{"formula": "Ga8P2As4BiSb", "sg": "I-42m, #121", "xc": "DFT-HSE06", "computed bandgap [eV]": 0.78}